| compound | system | theory | remark | ionization energy [eV] |
|---|---|---|---|---|
| SnPt2S6 | freestanding sheet | GGA-PBEsol | - | 6.4 |
| GeTaVS6 | sheet, +6% uniaxial strain in its plane, at right angles to a shortest lattice vector, other dimensions held | SCAN | - | 5.8 |
| MoTe2 | freestanding sheet | LDA | - | 5.1 |
| Ge3BiSb5Te12 | freestanding sheet | GGA-PBEsol | - | 4.9 |
| WMoS2Te2 | freestanding sheet, strained +1% along both in-plane axes | r²SCAN | - | 5.3 |
| CdBrI | freestanding sheet, strained +0.8% along both in-plane axes | GGA-PBEsol | doubtful | 6.5 |
| InSb3Se3Te3 | freestanding sheet, lattice parameters set to BiSb3Se3Te3 values | GGA-PBEsol | doubtful | 5.4 |
| SnSe2 | freestanding sheet, lattice parameters set to SnS2 values | PBE0@PBE | - | 6.3 |
| CaCl2 | freestanding sheet, strained +2.4% along both in-plane axes | LDA | - | 8.2 |
| InGaSe2 | sheet, +1.6% uniaxial strain along a shortest lattice vector | GGA-PBE | doubtful | 5.8 |
| As2S3 | freestanding sheet | vdW-DF2 | - | 5.8 |
| Bi3Sb3SeS2Te6 | freestanding sheet, strained -0.8% along both in-plane axes | HSE06@PBE | doubtful | 4.9 |